{"formula": "cubic Al₃Sc", "sg": "Pm3̄m, cubic", "case": "L1₂ structure, superimposed hydrostatic pressure of 4 GPa, [100] tension, other stresses relaxed, stress and strain relative to the pressurized cell", "xc": "r²SCAN", "remark": "not checked against measurements; approximate; only a few wavevectors were tested", "σ_true at first loss of stability (by phonon softening) [GPa]": 18.5, "tensile ε_eng at instability onset [%]": 14.5}
{"formula": "cubic BaF₂", "sg": "Fm3̄m, cubic", "case": "fluorite structure, uniaxial tension along [100], all other stress components relaxed", "xc": "r²SCAN", "remark": "not checked against measurements; approximate; only a few wavevectors were tested", "σ_true at first loss of stability (by phonon softening) [GPa]": 12.8, "tensile ε_eng at instability onset [%]": 17.3}